CaMgSe<sub>2</sub> [No. 160]
functional: PET-OMat-S (machine-learned potential)
compression modulus: 36 GPa

Sn<sub>2</sub>Y<sub>2</sub>La<sub>2</sub>O [No. 139]
functional: GGA-PBEsol
compression modulus: 74 GPa

Ti<sub>3</sub>SiN<sub>2</sub> [No. 194]
functional: GGA-PBEsol
compression modulus: 221 GPa

TiWNbC<sub>3</sub> [No. 156]
functional: HSE
compression modulus: 225 GPa

Y<sub>2</sub>NBi [No. 129]
functional: r²SCAN
compression modulus: 76 GPa

TiGaSb [P4/nmm]
functional: GGA-PBEsol
compression modulus: 99 GPa

HfRh2Zn [Pmmm]
functional: HSE
compression modulus: 187 GPa

AlZnBa<sub>2</sub> [No. 123]
functional: GGA-PBEsol
compression modulus: 25 GPa

AlPtW [No. 129]
functional: GGA-PBEsol
compression modulus: 215 GPa

GaCo<sub>6</sub>Mo [No. 123]
functional: GGA-PBEsol
compression modulus: 264 GPa

W<sub>2</sub>S<sub>3</sub>O<sub>3</sub> [No. 12]
functional: GGA-PBEsol
compression modulus: 46 GPa

Ru<sub>4</sub>NbTaTi<sub>2</sub> [No. 123]
functional: MACE-MPA-0 (machine-learned potential)
compression modulus: 210 GPa

TiVMoIr [F-43m]
functional: PET-OMat-S (machine-learned potential)
compression modulus: 224 GPa

CuNiRhHf [No. 47]
functional: GGA-PBEsol
compression modulus: 200 GPa

Ba2TaNbO6 [Fm-3m]
functional: r²SCAN
compression modulus: 188 GPa

Hf2ZrTa3Fe6 [Cmmm]
functional: GGA-PBEsol
compression modulus: 206 GPa